Calculated properties

We ran RPBE on Ti diffusion along the Σ17 (530)[001] symmetric tilt grain boundary in bcc Mo (remark: the same calculation in r2SCAN missed its lab check) and found that its migration barrier of the pair of substitutional Ti and a vacancy on Mo sites (along [001]) is 1.68 eV, its migration barrier of the pair of substitutional Ti and a vacancy on Mo sites (along [3-50]) is 1.72 eV and its migration barrier of the Ti interstitial or interstitialcy (along [001]) is 1.21 eV.
We ran r²SCAN on an ordered alloy formed by replacing 1 out of every 8 As atoms with Bi in gallium monoarsenide (GaAs) [F-43m] (charge-neutral Ga8As7Bi cell with F-43m symmetry, sheared on the (111) plane in the [11-2] direction, remaining stresses relaxed to zero) and found that its volume change (at 21% shear strain) is -0.7 %, its volume change (at 24.5% shear strain) is -1.2 %, its volume change (at 28% shear strain) is -1.7 %, its volume change (at 31.5% shear strain) is -2.5 %, its volume change (at 35% shear strain) is -3.2 % and its volume change (at 38.5% shear strain) is -4.1 %.
We ran r2SCAN+rVV10 on the band of the umbrella of CH3 bonded to Si (3 modes per cell) at the reacting site before the step O-SiMe3* + InMe3 → O-InMe2* + SiMe4 (earlier: SiMe3(NMe2) binds at O-H and loses NMe2 as HNMe2) on hydroxylated (101) face of α-cristobalite SiO2 with 4.9 OH nm⁻² present as single silanols (in-plane cell area of 1.6 nm²) (remark: such values missed their lab check in r2SCAN+rVV10) and found that its harmonic wavenumber of the band's lowest mode is 1268 cm-1 and its harmonic wavenumber of the band's highest mode is 1279 cm-1.
We ran r²SCAN on a Ga atom (bonded to 3 O and 1 H; to 4 O without the defect; 1.65 Å from the defect) at an O vacancy holding one H (charge +1; as H on metal; the missing O was bonded to 3 Ga and 1 Zn; nearest metals Ga at 1.7 Å, Ga at 2.1 Å, Ga at 2.3 Å, Zn at 2.8 Å and Ga at 3.5 Å) in amorphous oxide of Ga and Zn in the atomic ratio 5:1 (remark: such values missed their lab check; a learned potential made the glass; the sign means little, as η is near 1) and found that its quadrupole coupling C_Q of ⁷¹Ga is 36.8 MHz and its field-gradient asymmetry η is 0.92.
We ran PBEsol on HSE06 geometries on the V_{N}–Ga_{Al} pair in aluminium nitride (AlN) (charge +2, spin 1/2, about Cs symmetry, nucleus: Al with 4 N at 1.87 to 1.91 Å, 3.02 Å from the atom with the most spin, mean of 2 alike) (remark: rough, as it's sensitive to the k-mesh; the isotropic part lacks core polarization) and found that its isotropic ²⁷Al hyperfine coupling a is 10.8 MHz and its axial ²⁷Al hyperfine coupling b (A∥ = a + 2b) is 0.75 MHz.
We ran optB88-vdW on rev-vdW-DF2 geometries on an ordered monolayer of the thiol C18H38S (R-SH → RS* + ½ H2, R = octadecyl) on Co(0001) (clean surface) (molecules packed at 3.81 per nm², 1 to a cell) (remark: not checked against measurements; noisy by about 0.05 eV) and found that its work function of the uncoated surface is 5.24 eV.
We ran PBEsol on W_5/graphene (minimum-energy configuration found, non-reacted with the surface) (remark: the same calculation in r2SCAN+rVV10 missed its lab check) and found that its binding energy per atom against isolated adatoms (positive if bound) is 4.28 eV, its energy to detach one atom as an isolated adatom is 5.55 eV, its energy per atom relative to the bulk metal is 3.83 eV, its binding energy per atom against free atoms (positive if bound) is 5.31 eV and its energy to split into adsorbed clusters of 3 and 2 atoms is 6.83 eV.
We ran PBEsol on a single adatom of Co on Ru(0001) with one quarter of its top-layer sites taken by Pt (remark: the same calculation in r2SCAN+rVV10 missed its lab check on metal adatoms; the added element's arrangement is assumed) and found that its adsorption energy from the free atom (negative if bound) is -4.753 eV.